| Compound | System | Method | Mean length of its N-Ga bonds to the surface (before the kick) [Å] | net atomic charge from Bader analysis of the N atom about to be kicked [e] | Average Bader charge on the bonded Ga neighbours prior to recoil [e] |
|---|---|---|---|---|---|
| (10-10) face of GaN with no adsorbed species | recoil ejection of N from the surface, kick 25° from the outward normal at a random open azimuth to the N atom, which has 3 N-Ga bonds to the surface and is outermost, 0.99 nm² cell at 0 K | r2SCAN meta-GGA | 1.86 | -1.52 | 1.58 |